Calculated properties

formula	symmetry	system	method	remark	result
SnGaCu	R-3m	-	HSE06	doubtful: it includes the strain energy of another functional's geometry	E_f 0.0 eV per atom
Ni2RuW	P4/mmm	-	r2SCAN	-	length of lattice vector a 3.633 Å; lattice constant c 3.783 Å; volumetric mass density 13.38 g/cm3; mean nearest-neighbour distance 2.569 Å; average distance from Ni to its 12 nearest neighbors 2.605 Å
SnMgCs2Te4	I-42m	-	HSE06	-	computed largest eigenvalue gap in the neighborhood of the Fermi level 2.025 eV; computed highest occupied to lowest unoccupied eigenvalue gap 2.025 eV
Nb2Ni7	C2/m	(001) surface, 17.6 Å film	PBEsol	-	workfunction 5.2 eV
GaCu3Y2Ge4	P-4m2	neutral vacancy on the germanium sublattice (VGe) (site 2 of 3), supercell size: 30 atoms	r2SCAN	-	mean outward relaxation of the nearest neighbours around the defect -0.053 Å; maximum atomic displacement in the host lattice 0.092 Å
PbBaF6	R-3	-	PBEsol+D3(BJ)	doubtful	reciprocal of the direction-averaged inverse hole effective mass 5.532 mₑ
MoW3Ta3	Cm	neutral vacancy on the molybdenum sublattice (VMo), 28-atom supercell, referenced to the pure elements	vdW-DF-cx	doubtful: it includes the strain energy of another functional's geometry	defect formation energy 4.2 eV
Rh5FeMg4	P4/mmm	-	PBEsol	-	E_f -0.3 eV per atom
Bi2FeF8	C2/m	(1 0 0) surface plane, 9.3 Å slab	HSE06	-	EA 2.6 eV
K2RbCsCl4	P2/m	neutral vacancy on the rubidium sublattice (VRb), supercell size: 32 atoms	r2SCAN	-	mean outward relaxation of the nearest neighbours around the defect 0.231 Å; maximum atomic displacement in the host lattice 0.258 Å
MoW2Nb	Fm-3m	(1 1 0) surface plane, 6.7 Å slab	SOGGA	doubtful: it includes the strain energy of another functional's geometry	surface energy γ 3.5 J/m^2
Ag2GeS2Se	Cmc2_1	(1 0 0) surface plane, 17.7 Å slab	r2SCAN+D3(BJ)	-	IP 5.7 eV
GaNi2La	P6_3/mmc	-	PBEsol	-	bulk modulus B 93 GPa
SbTeSe	C2/m	-	r2SCAN	-	length of lattice vector a 14.46 Å; cell parameter along the b axis 4.223 Å; lattice constant c 6.897 Å
tetragonal YC2	I4/mmm	(001) surface, 9.2 Å film	r2SCAN+rVV10	-	workfunction 4.3 eV
V2IrC	R3m	-	SevenNet-0 (machine-learned potential)	-	E_f -0.5 eV per atom
TiWNi2Si2	P21/m	-	SevenNet-0 (machine-learned potential)	without LO-TO splitting	highest optical phonon frequency at Γ 374 cm^-1
ZrAg2RbCsTe4	P2	bismuth substitutional on tellurium (BiTe) (site 1 of 2), 1 out of 16	r2SCAN+rVV10	doubtful: it includes the strain energy of another functional's geometry	energy of substitution 2.0 eV
Co6Hf3B3SiGe2	Fmm2	-	r2SCAN	-	E_f -0.5 eV per atom
KNCO	R3m	(11-20) surface plane, 6.2 Å slab	HSE06	-	computed band gap 5.3 eV
PtNi3CuAl3	P4mm	Rh substituting for Pt, 1 in 4	r2SCAN	-	mean density of states in a window of roughly ±0.4 eV centred on EF 0.422 states/eV per atom
ZrHf4S8Te2	-	neutral zirconium-on-hafnium antisite defect (ZrHf) (5-fold site) in a sheet, supercell size: 30 atoms	HSE06	-	EA 4.8 eV
CrPd4	I4/m	(001) surface, 3.9 Å film	HSEsol	not the ground state	workfunction 4.8 eV
GaCuZr	Imm2	-	r2SCAN+SOC	-	mean density of states in a window of roughly ±0.4 eV centred on EF 0.595 states/eV per atom